{"compound": "cubic ordered Mg0.75Cd0.25S", "space_group": "Pm-3m", "system": "neutral S interstitial (S_{i}), 32-atom simulation cell, with respect to the elemental phases", "method": "PET-OMat-S+D3(BJ) (machine-learned potential)", "energy of formation [eV]": 1.78}